Computed values

We ran hybrid DFT (HSE06) on LiLa2RuO6 (P21/c) ((001) biaxial strain, ε∥ = +2.4%, ε⊥ = 0) and found that its E_onset (α = 10 μm⁻¹) is 3.550 eV, its reflectivity R(λ = 589 nm) is 16.38 %, its n(589 nm) is 2.360, its extinction coefficient at 589 nm is 0.000, its n(193 nm) is 2.789 and its extinction coefficient at 193 nm is 0.798.